Computed values

CaIn2Sn2 intermetallic in Cmcm by r²SCAN → real part of the dielectric function at 633 nm -27, imaginary part of the dielectric constant at a wavelength of 633 nm 21
ScRhGa3 in Pm-3m by r²SCAN → real part of the dielectric function at 633 nm 5.7, imaginary part of the dielectric constant at a wavelength of 633 nm 21
Mg2IrIn in P4/mmm by r²SCAN → real part of the dielectric function at 633 nm -12, imaginary part of the dielectric constant at a wavelength of 633 nm 20
LaRu2Ga2 intermetallic in I4/mmm by r²SCAN → real part of the dielectric function at 633 nm -2.5, imaginary part of the dielectric constant at a wavelength of 633 nm 31
Zr3Ni2RuGa3 intermetallic in P-62m by r²SCAN → real part of the dielectric function at 633 nm 14, imaginary part of the dielectric constant at a wavelength of 633 nm 19
La6AuGa in I4/mmm by r²SCAN → real part of the dielectric function at 633 nm -13, imaginary part of the dielectric constant at a wavelength of 633 nm 25
YHf3Pd12 intermetallic in P4/mmm by r²SCAN → real part of the dielectric function at 633 nm 34, imaginary part of the dielectric constant at a wavelength of 633 nm 27
TiTaFe2 in P4/mmm by r²SCAN → real part of the dielectric function at 633 nm 4.7, imaginary part of the dielectric constant at a wavelength of 633 nm 25
yttrium palladium phosphide Y3Pd7P4 in C2/m by r²SCAN → real part of the dielectric function at 633 nm 5.0, imaginary part of the dielectric constant at a wavelength of 633 nm 14
CaYMg2 in Fm-3m by r²SCAN → real part of the dielectric function at 633 nm -3.3, imaginary part of the dielectric constant at a wavelength of 633 nm 9.8
TiNiRuPt intermetallic in Pmmm by r²SCAN → real part of the dielectric function at 633 nm 9.7, imaginary part of the dielectric constant at a wavelength of 633 nm 45
platinum silver boride Pt4AgB in C2/c by r²SCAN → real part of the dielectric function at 633 nm -8.0, imaginary part of the dielectric constant at a wavelength of 633 nm 18